{"compound": "Sc12Co2IrSnSi2", "space_group": "Immm", "method": "r2SCAN", "net spin moment [μB/atom]": 0.00}
{"compound": "rhombohedral Fe9Sn7", "space_group": "R-3m", "method": "r2SCAN", "net spin moment [μB/atom]": 1.39}